First-principles data

OsGa2 [I4/mmm]
functional: DFT (r2SCAN)
magnetic moment: 0.0 μ_B/atom

K2BaCu3Sb3 [R-3c]
functional: r2SCAN+rVV10
magnetic moment: 0.0 μ_B/atom

LiCu2Zn2Ga [P-3m1]
functional: DFT (r2SCAN)
magnetic moment: 0.0 μ_B/atom

ordered Ba0.5Sr0.5B2C2 [I422]
functional: DFT (r2SCAN)
magnetic moment: 0.0 μ_B/atom

SrZnAs2 [Imm2]
functional: r2SCAN+rVV10
magnetic moment: 0.0 μ_B/atom

AuS [C2/m]
functional: r2SCAN+rVV10
magnetic moment: 0.0 μ_B/atom

Ba2Mg4Cu11 [P-3m1]
functional: DFT-PBEsol
magnetic moment: 0.0 μ_B/atom

CaLaNiN [Cmcm]
functional: DFT (r2SCAN)
magnetic moment: 0.0 μ_B/atom

Na2LiSb [P63/mmc]
functional: DFT (r2SCAN)
magnetic moment: 0.0 μ_B/atom

TaNbSn [I4mm]
functional: DFT (r2SCAN)
magnetic moment: 0.0 μ_B/atom

NaSc4Se5 [R3m]
functional: r2SCAN+rVV10
magnetic moment: 0.0 μ_B/atom

CNOF5 [Cm]
functional: rev-vdW-DF2
magnetic moment: 0.0 μ_B/atom